Simulation summary

| crystal | symmetry | system | functional | remark | result |
|---|---|---|---|---|---|
| ZnInGaO₄ (indium gallium zinc oxide) | R3m, rhombohedral | B_Ga, ordered model, charge q = 0, n_def = 1×10²⁰ cm⁻³ | HSE06 (partly with r2SCAN force constants) + T-matrix and Boltzmann transport | the same calculation in r2SCAN missed its lab check; the real, disordered material conducts heat much less well | avg. phonon-defect scattering rate (ΔIFC only, f = 0.5 THz) 0.019 ns⁻¹; avg. phonon-defect scattering rate (ΔIFC only, f = 1.5 THz) 1.7 ns⁻¹ |
| wurtzite ZnO | P63mc | Pt on Zn's site, charge -1, 1 unpaired electron, Pt relaxed off the site, no free-carrier scattering, 1e20 defects/cm³ | r2SCAN + T-matrix and Boltzmann transport | this method missed its lab check on dopants that give free carriers; the defect's scattering is probably a little low; leaves out scattering by the defect's spin or reorientation; the longest shear waves are probably too slow | avg. phonon-defect scattering rate (ΔIFC only, f = 0.5 THz) 0.23 ns⁻¹; avg. phonon-defect scattering rate (ΔIFC only, f = 1 THz) 10 ns⁻¹ |